DFT results

HfZrO4 (Pc), C_O, O position, neighbour shell 1 Hf + 2 Zr averaging 2.11 Å, spin moment 1 μB at q = +1, 0 μB at q = 0, metastable at q = +1 by HSE06 (remark: one charge is never the lowest (negative U); such energies were too low in their lab check) -> Eem for electron capture at q = +1 (vertical, if radiative) 1.55 eV, vertical photoionization energy for electron emission from charge state 0 3.72 eV
beta-Ga2O3, Hf_Ga-V_O associate, Ga site with 6 O at avg. 2.00 Å and O site with 4 Ga at avg. 2.01 Å, spin moment 1 μB for charge +2 and 0 μB for charge +1, metastable state at charges +2 and +1 by HSE06 (remark: one charge is never the lowest (negative U); the pair isn't bound at some charges; such energies were too low in their lab check) -> Eem for electron capture at q = +2 (vertical, if radiative) 0.71 eV, vertical photoionization energy for electron emission from charge state +1 3.15 eV
α-Al2O3, Y_Al-V_O associate, μ_tot(q = +2) = 0 μB, μ_tot(q = +1) = 1 μB, q = +2 in a metastable atomic configuration by DD-r²SCAN (remark: such values missed their lab check) -> Eem for electron capture at q = +2 (vertical, if radiative) 4.41 eV, vertical photoionization energy for electron emission from charge state +1 7.32 eV, vertical emission energy for radiative hole capture at charge state +1 2.83 eV, vertical photoionization energy for hole emission from charge state +2 5.74 eV